Computed values

Formula	System	Theory	Remark	¹¹⁵In NQCC (C_Q) [MHz]
melt-quenched amorphous InGaZnO4 (quench rate 3 K/ps)	In atom (bonded to 5 O; 3.98 Å from the defect) at an O vacancy holding one H (charge -1; as H on metal; the missing O was bonded to 1 Ga and 2 Zn; nearest metals Ga at 1.8 Å, Zn at 2.0 Å, Zn at 2.7 Å, Ga at 3.0 Å and Ga at 3.3 Å)	LAK on r2SCAN geometries	such values missed their lab check, which had only other elements; a learned potential made the glass; metals trap two of the electrons, and in HSE06 such forms are almost never as stable as charge +1; includes a lasting rearrangement of the glass	91